{"compound": "triclinic C15H13ClN2S", "space_group": "P-1", "method": "hybrid DFT (HSE06)", "computed VBM–CBM gap [eV]": 3.63}
{"compound": "Y5GaAl2", "space_group": "I4/mcm", "method": "DFT (r2SCAN)", "saturation magnetization [T]": 0.060, "electron spin polarisation at εF [%]": 7}
{"compound": "monoclinic UTe2Br2", "space_group": "C2/m", "method": "r2SCAN+rVV10", "E_form [eV/atom]": -1.14}
{"compound": "triclinic C4N5S3", "space_group": "P-1", "method": "r2SCAN+rVV10", "bulk modulus [GPa]": 16}
{"compound": "Rb2InTiBr6", "space_group": "P21/c", "method": "r2SCAN+U+rVV10", "mean Bader atomic volume of rubidium [Å3]": 29.0, "mean Bader atomic volume of indium [Å3]": 28.9, "mean Bader atomic volume of titanium [Å3]": 10.5, "mean Bader atomic volume of bromine [Å3]": 40.0}
{"compound": "Mg2InGa8", "space_group": "P4/mmm", "method": "DFT (r2SCAN)", "plasma energy ħω_p [eV]": 7.73, "rms band velocity at the Fermi level [×10⁵ m/s]": 11.6, "ρλ [×10⁻¹⁶ Ω m²]": 10.0, "lowest Drude plasma frequency [eV]": 6.85, "highest plasma frequency ωp in any direction [eV]": 8.13, "electrical resistivity times electron mean free path (ρ·λ) for transport along the best axis [×10⁻¹⁶ Ω m²]": 9.27}
{"compound": "Sc2TiNi3", "space_group": "Immm", "method": "DFT (r2SCAN)", "E_form [eV/atom]": -0.46}
{"compound": "Ca2YSbO6", "space_group": "Pc", "method": "DFT (r2SCAN)", "⟨q_Bader⟩(Ca) [e]": 1.59, "⟨q_Bader⟩(Y) [e]": 2.24, "⟨q_Bader⟩(Sb) [e]": 3.04, "⟨q_Bader⟩(O) [e]": -1.41}
{"compound": "triclinic KGePo3", "space_group": "P-1", "method": "r2SCAN+rVV10", "abs(CQ) for Ge [MHz]": 25.0, "highest NQR transition frequency for Ge [MHz]": 4.04}
{"compound": "monoclinic RhPoCl", "space_group": "C2/m", "method": "r2SCAN+rVV10", "electric field gradient Vzz at Rh [×10²¹ V/m²]": -1.54, "asymmetry parameter η of the Rh EFG tensor": 0.51, "electric field gradient Vzz at Po [×10²¹ V/m²]": -25.3, "asymmetry parameter η of the Po EFG tensor": 0.96, "electric field gradient Vzz at Cl [×10²¹ V/m²]": 3.34, "asymmetry parameter η of the Cl EFG tensor": 0.75}
{"compound": "TlGeF5", "space_group": "C2/c", "method": "DFT (r2SCAN)", "[10−1]-direction electron mass [m0]": 0.62, "electron effective mass along b [m0]": 0.62, "electron effective mass at 2° from [101] [m0]": 0.69}
{"compound": "K2AcNp3O12", "space_group": "R-3m", "method": "DFT (r2SCAN)", "absolute value of the spin moment μS at the Np site (SOC included) [μ_B]": 0.55, "total spin moment M_spin with spin–orbit coupling (SOC) [μB per formula unit]": 1.88}